DFT results

CHCHO adsorbed on the Ru(0001) surface | rev-vdW-DF2 | minimum adsorbate–surface C–Ru distance: 2.14 Å | minimum adsorbate–surface O–Ru distance: 2.08 Å | intramolecular C–H bond length of the adsorbed species: 1.11 Å | C–C bond length in the adsorbate: 1.42 Å | intramolecular C–O bond length of the adsorbed species: 1.28 Å
HCl on a chlorinated rutile TiO2(110) slab with 2.6 terminal and 2.6 bridging Cl per square nanometre, non-dissociative adsorption, θ = 0.87 nm⁻² | rev-vdW-DF2//r2SCAN+rVV10 (remark: not checked against measurements; depends on the slab's thickness) | adsorbate binding energy Eb (more negative = stronger binding): -0.56 eV
the second transition state in the aqueous cleavage of the Si-Ge bond of Si(GeH3)2F-GeH3 (a cluster model of SiGe) by HF, 3 further explicit waters, etchant at 1 mol/L, associative path; at this point: Si-Ge breaks and H transfer | B3LYP-D4/C-PCM | Si–Ge(leaving group) distance: 3.155 Å | absolute value of the imaginary frequency: 80 1/cm
hexagonal GaN (P63mc) in which Te substitutes for 2.08% of the N (dopant concentration 9.2×10²⁰ cm⁻³), periodic dopants in charge state q = 0, undoped lattice parameters from r2SCAN, w/o SOC | TASK on r2SCAN geometries (remark: not checked against measurements) | energy of the lowest VBM-derived level in the doped crystal relative to the undoped VBM: -0.366 eV | spectral weight carried by the lowest component of the split valence band maximum: 14 % | shift of the second-lowest VBM sublevel (doped − undoped): 0.092 eV | weight of the second-lowest split VBM level in the spectral function: 81 %
perovskite SrTiO3:Zr (1 Zr_Ti per 4 f.u.), P4 phase, (001) film, biaxial strain of -3% | HSE06 on r2SCAN+rVV10 geometries (remark: not checked against measurements; for one orientation of the dopants) | theoretical band gap Eg: 3.75 eV
B1 magnesia, defect pair of the magnesium vacancy and a fluorine dopant on an oxygen site (VMg–FO), most stable geometry for each charge state | DFT-HSE06 (remark: the supercell may bias an open shell's anisotropy; not checked against measurements) | CTL (+1/0) referenced to the valence band edge, cell volume changed hydrostatically by -1.5%: 0.288 eV | CTL (+1/0) referenced to the valence band edge, cell volume changed hydrostatically by +1.5%: 0.308 eV | charge transition level ε(+1/0) relative to the VBM at -2% biaxial strain in the (001) plane, most favorable defect orientation: 0.202 eV | charge transition level ε(+1/0) relative to the VBM at +2% biaxial strain in the (001) plane, most favorable defect orientation: 0.248 eV | CTL (+1/0) from the valence band edge at -1% strain, [110] uniaxial loading, most favourable orientation: 0.258 eV | CTL (+1/0) from the valence band edge at +1% strain, [110] uniaxial loading, most favourable orientation: 0.253 eV
otherwise hydrogen-covered silicon (110) surface, reaction GeH4(g) → GeH3* + H* (dissociative adsorption; GeH3 goes to the Si atom and H to the Ge atom) at two bonded surface atoms (bare Si and bare Ge), slab model with a 1.25 nm² lateral cell | transition-state theory on HSE06-D3(BJ)//r2SCAN+rVV10 with a CCSD(T) cluster correction (remark: r2SCAN+rVV10 missed its lab check on barriers; a lower path may exist; one fragment hasn't reached its own site) | log10(k/s⁻¹) from the adsorbed state at 800 °C: 9.5
IrZr (space group Cmcm), geometry optimized at the r²SCAN level, axis convention a < c < b | LAK | ballistic conductance per unit area across the (111) plane: 0.546 ×10¹⁵ S/m²
titanium mononitride (TiN) (space group Fm-3m), V_Ti–He complex, He in 6-fold N coordination | DFT-r2SCAN | minimum He-N distance: 2.21 Å | distance from He to the nearest ideal Ti lattice site (vacant): 0.00 Å
hafnium orthosilicate (HfSiO4) (space group I41/amd), defect pair of interstitial hydrogen and antisite silicon on the hafnium sublattice (H_i–Si_Hf), charge -1, C1 symmetry, local vibrational mode: the 4th highest of 4, mainly a stretch of O-Si, in a phonon gap | DFT-r2SCAN (remark: its lab check passed, but had no case like this) | ν_harm: 725 1/cm | wavenumber ν̃ in the harmonic approximation (Si-30 replacing Si-28 on the defect's Si site): 720 1/cm | ¹⁸O-labelled mode wavenumber in the harmonic approximation (label replacing one ¹⁶O at 1.72 Å from the Si of the defect): 711 1/cm
B2Nb3Ru5 (space group P4/mbm), relaxed using the r2SCAN functional | PBEsol + Boltzmann transport with a constant mean free path (remark: not checked against measurements) | orbital contribution to the transverse MR ratio (3-axis avg., B·λ = 100 T·nm): 0.57 % | orbital contribution to the transverse MR ratio (3-axis avg., B·λ = 1000 T·nm): 30 % | longitudinal Lorentz-force magnetoresistance Δρ/ρ0 (three-axis mean, B × mean free path = 100 T nm): 0.36 % | longitudinal Lorentz-force magnetoresistance Δρ/ρ0 (three-axis mean, B × mean free path = 1000 T nm): 15 %
Al3Zr4 (space group P6/mmm), ideal stoichiometry | r2SCAN + transition-state theory with r2SCAN vibrations (remark: this method missed its lab check on diffusion in compounds; leaves out a mechanism that could be faster; a lower path may exist) | Arrhenius activation energy of the basal-plane mass-transport diffusion coefficient of Al (not the tracer coefficient) at 300 °C: 3.30 eV | log10 D of Al (D in cm²/s, net transport, not tracer) at 100 °C, perpendicular to the c axis: -45.9 | log10 D of Al (D in cm²/s, net transport, not tracer) at 300 °C, perpendicular to the c axis: -30.4 | log10 D of Al (D in cm²/s, net transport, not tracer) at 400 °C, perpendicular to the c axis: -26.1 | basal-plane Arrhenius prefactor of the net-transport diffusivity of Al, not tracer: 0.04 cm²/s | activation volume of the non-tracer, net-transport diffusivity of Al within the ab plane: 0.70 atomic volumes
α-cristobalite SiO2(101) surface with 4.9 single silanol groups per nm², C atom (in a molecule with no bond to the surface; bonded to H, 2 C and Ru; C-C 1.41 to 1.42 Å, C-Ru 2.22 Å; one of 6 alike) of intact adsorbed (benzene)(1,3-cyclohexadiene)ruthenium, adsorption density 0.61 nm⁻² | r2SCAN+rVV10 | length of the C–H bond: 1.08 Å | vertical position with respect to the top non-H surface atom prior to adsorption: 2.1 Å
decomposition of adsorbed Ta(NH2) to adsorbed Ta(NH) and adsorbed H on the nitrogen-terminated (10-11) face of ε-TaN | harmonic transition-state theory on RPBE//rev-vdW-DF2 | log10 k_fwd (s⁻¹) at 200 °C: 4.2 | log10 k_fwd (s⁻¹) at 300 °C: 5.8 | log10 k_fwd (s⁻¹) at 400 °C: 7.0 | log10 of the reverse rate coefficient in s⁻¹ per surface site at 300 °C, for unit coverages of the reacting species: -2.7
SiHCl2 on CsCl-type RuSi(110) terminated by both Ru and Si | optB88-vdW//rev-vdW-DF2 (remark: the same calculation in rev-vdW-DF2 missed its lab check) | formation energy w.r.t. HCl(g) + SiH4(g) + H2(g): -3.05 eV
polar Pca2₁ ZrO2 containing Bi on 12.5% of cation sites together with compensating O-site vacancies on 3.12% of O sites, 0 GPa, Zr28Bi4O62 quasirandom supercell, single configuration | DFT-PBEsol (remark: not checked against measurements) | mean electronic dielectric constant: 5.70
unsupported 8-cation-layer ZrO2 (011) slab cleaved from the monoclinic P21/c phase, 3 O_ads (peroxide)/38 Å² on each face | r2SCAN+rVV10 (remark: not checked against measurements) | mean effective coordination number CN_eff for cation plane 1 from the top surface and its counterpart from the bottom surface: 7.3 | mean effective coordination number CN_eff for cation plane 2 from the top surface and its counterpart from the bottom surface: 7.1 | mean effective coordination number CN_eff for cation plane 3 from the top surface and its counterpart from the bottom surface: 6.7 | mean effective coordination number CN_eff for cation plane 4 from the top surface and its counterpart from the bottom surface: 6.6
gas-phase dissociative electron attachment e⁻ + Zr(iPr)Cl3 → ZrCl3⁻ + iPr | PBE0-D3(BJ)//ωB97X-D3(BJ) (remark: not checked against measurements; a ground state's spin is unsure) | Eth (thermochemical, 0 K): 1.31 eV
monoclinic hafnium dioxide (space group P21/c), defect pair of the oxygen vacancy and a lanthanum dopant on a hafnium site (VO–LaHf), charge -2, spin 1/2, on the O site with 3 Hf at a mean 2.08 Å, about C1 symmetry, nucleus: O with 4 Hf at 2.14 to 2.23 Å, 2.2 Å from the atom with the most spin | PBEsol on HSE06 geometries | ¹⁷O isotropic hyperfine coupling constant: 0.14 MHz | ¹⁷O dipolar hyperfine coupling T (A∥ = a_iso + 2T): -3.67 MHz | oxygen-17 quadrupole coupling constant (QCC): 0.28 MHz | Voronoi atomic spin population ρ: 0.048 electrons
amorphous In-Ga oxide (In:Ga = 1:1), In atom (neighbours O at 2.12, 2.13, 2.14, 2.15 and 2.31 Å; nearest metal In at 3.43 Å; 4.74 Å from the defect) at an O vacancy (charge +1; the missing O was bonded to 1 In and 2 Ga; nearest metals In at 1.5 Å, Ga at 1.8 Å, Ga at 3.5 Å, Ga at 3.5 Å and In at 3.5 Å) | HSE06 on r2SCAN geometries (remark: a learned potential made the glass; this form is never the stable one in HSE06) | s-projected atomic spin population (PAW sphere): 0.002 electrons | on-site p spin magnetisation within the PAW radius: 0.001 electrons | spin-up minus spin-down d occupation in the atom's PAW sphere: 0.001 electrons
CH3CH* -> CH3C* + H* on δ-Ni2Si(100) with Ni termination, in the b < a < c setting | optB88-vdW//rev-vdW-DF2 (remark: the same calculation in rev-vdW-DF2 missed its lab check) | activation energy from the adsorbed reactant: 0.84 eV
bare Cu(111), reaction RuO4 → RuO3* + O* at a full inhibitor layer of 2,2,6,6-tetramethyl-3,5-heptanedione (enol) (bound by Hthd → C11H19O2* + ½ H2; 1.3 per nm²), 1.48 nm² cell, gas at 10 Pa | transition-state theory on optB88-vdW//r2SCAN+rVV10 (remark: not checked against measurements; from a constrained structure, not a true saddle; the inhibitors move aside, over an unknown barrier; with estimated vibrations) | activation energy for reaction out of the adsorbed state from the Arrhenius equation at 250 °C: 0.60 eV | base-10 logarithm of the unimolecular rate constant from the adsorbed state in s⁻¹ at 250 °C: 7.4 | log10 of the reverse rate constant in s⁻¹ at 250 °C: 12.9 | log10(forward TOF / s⁻¹) at 250 °C, without the back reaction: 4.3
gas-phase dissociation Zn(tBu)⁺ → Zn⁺ + tBu | ωB97M-V//ωB97X-D3(BJ) (remark: not checked against measurements) | dissociation energy D_0: 3.04 eV
HBr over fluorinated c-In2O3(111) (bixbyite, 3.4 F_br per nm²), non-dissociative adsorption, θ = 0.56 nm⁻² | rev-vdW-DF2//r2SCAN+rVV10 (remark: not checked against measurements; at best metastable, as a reacted form is lower in r2SCAN+rVV10) | adsorbate binding energy Eb (more negative = stronger binding): -0.43 eV
splitting of adsorbed SiBr2Cl2 into adsorbed SiBrCl2 and one bromine adatom on the silicon-terminated (210) face of TiSi (axis lengths b < c < a) | RPBE//rev-vdW-DF2 (remark: the saddle is mainly another motion than the bond's breaking) | ETS − E(gas-phase reactant): 0.47 eV
GaN(0001) surface with 3/4 ML OH and 1/4 ML H2O atop Ga, after substitution of Br for 5.7 OH per nm², periodic surface cell, 1.05 nm² in area | r2SCAN+rVV10 (remark: a rebuilt layer, which a real surface needn't reach; the polar slab has an unscreened field; the starting surface has a lower form) | change in vacuum level on surface modification, aligned to the potential in the slab interior: 0.76 eV
adsorbed OH on the Al-terminated (001) surface of θ-CuAl2, slab area 1.46 × 10⁻¹⁴ cm² per cell | RPBE//rev-vdW-DF2 (remark: not checked against measurements; the surface itself rearranges) | E_form per adsorbate (mean, 10.9 nm⁻², reference states H2O(g), H2(g)): -1.16 eV
bare molybdenum(110), reaction [C4H9S]* + InMe3 → Me* + [C4H9S]InMe2* (InMe3 = trimethylindium) at a full inhibitor layer of butanethiol (bound by BuSH → C4H9S* + ½ H2; 5.9 per nm²), less one molecule per cell,, 1.54 nm² of surface per supercell | rev-vdW-DF2//r2SCAN+rVV10 (remark: not checked against measurements; from a constrained structure, not a true saddle) | transition-state energy relative to the separated reactants: -0.34 eV
a-Si3N4 with 4.3 NH2/nm² and 4.3 NH/nm², thiophene adsorbed, 1.16 nm² of surface per supercell | transition-state theory on ωB97M-V//r2SCAN+rVV10 (remark: not checked against measurements; one patch of a glass that a learned potential made; the slab has a lower form) | activation energy of non-dissociative desorption at 250 °C (Arrhenius): 0.50 eV | base-10 logarithm of the rate constant for desorption of the intact molecule in s⁻¹ at 150 °C: 9.7 | base-10 logarithm of the rate constant for desorption of the intact molecule in s⁻¹ at 250 °C: 10.8 | base-10 logarithm of the rate constant for desorption of the intact molecule in s⁻¹ at 350 °C: 11.6 | base-10 logarithm of the rate constant for desorption of the intact molecule in s⁻¹ at 450 °C: 12.1
free-standing (112) slab of tetragonal (P42/nmc) Hf0.5Zr0.5O2 with 8 cation layers, Miller indices referred to a 3.6 × 3.6 × 5.2 Å cell, alternating Hf and Zr planes, 4 H2O adsorbed per 37 Å² cell on each surface | PBEsol on r2SCAN+rVV10 geometries (remark: the same calculation in r2SCAN+rVV10 missed its lab check; it may have no barrier to the lower form; rough, as the bare film leaves this phase; only metastable) | adsorption energy per H2O relative to the bare film (negative if favorable): -1.190 eV
hydrogenated amorphous silicon carbonitride (a-SiCN:H, 39 at.% H, Si36N22C28H54 cell), reaction Si-N + HBr → Si-Br + H-N of one molecule with one Si-N bond, one typical site, r(Si–N) = 1.77 Å, CN of attacked Si = 3 N + 1 C, CN of leaving N = 3 Si, θ(Si–N–Si) = 118°, 122° from the reacting bond | r2SCAN+rVV10 (remark: the glass is a bond-switching model) | zero-point energy correction to the reaction energy (relative to the free gas and the empty glass): 0.16 eV
monoclinic (P21/c) HfO2 with Co on 9.38% of the cation sites and compensating vacancies on 4.69% of the O sites, stress-free, one quasi-random Hf29Co3O61 cell | DFT-PBEsol | mean static dielectric constant at fixed strain: 17.4 | lowest principal static dielectric constant at constant strain: 15.3 | intermediate principal low-frequency dielectric constant at constant strain, ionic plus electronic: 18.2 | highest principal static relative permittivity at constant strain: 18.9